At the HSE06 level, the Mg_{In}-Hf_{In} associate in bixbyite diindium trioxide (charge +1, spin 1/2, on the In site with 6 O at a mean 2.18 Å and the In site with 6 O at a mean 2.19 Å, about C1 symmetry, nucleus: In with 5 O at 2.09 to 2.19 Å, 2.58 Å from the atom with the most spin) shows a quadrupolar coupling constant CQ of ¹¹⁵In of 148 MHz, an electric field gradient asymmetry parameter of 0.57, a Voronoi spin population of the atom of -0.005 electrons, a local s-channel spin population (PAW-sphere projection) of -0.009 electrons, a p contribution to the site's PAW-sphere spin magnetisation of -0.008 electrons and a d-projected spin magnetization within the atom's PAW sphere of 0.007 electrons.